crystal, space group, system, method, remark, result
tetragonal BeZn3Te4, #121, "As_Te, site fraction 1/16", HSE, -, calculated largest energy gap near the Fermi level 2.589 eV; calculated HOMO-LUMO energy gap ΔE_HL 0.000 eV
tetragonal PtCu2(110) surface, #141, film thickness 7.8 Å, r²SCAN, -, surface energy σ 1.98 J m⁻²
monoclinic Sn4Ge4SeSTe6, #8, -, rev-vdW-DF2, -, E_f -0.22 eV atom⁻¹
monoclinic GeSiCSn, #6, "V_Sn (q = 0) (site 1 of 2), calculated in a cell of 32 atoms", r2SCAN+SOC, -, mean density of states in a window of roughly ±0.4 eV centred on E_F 0.114 states/eV per atom
Mo2S2SeTe, C2/m, -, HSE06+D3, -, calculated direct band gap 1.781 eV
monoclinic Mg4SnSe2STe2, #6, -, WC, doubtful: it includes the strain energy of another functional's geometry, E_f -0.94 eV atom⁻¹
triclinic Mg5Ga4Al4, #2, -, v2-sregTM, -, mean density of states in a window of roughly ±0.4 eV centred on E_F 0.383 states/eV per atom
tetragonal BeCdSn2As4, #82, -, r2SCAN+rVV10, doubtful: it includes the strain energy of another functional's geometry, E_f -0.20 eV atom⁻¹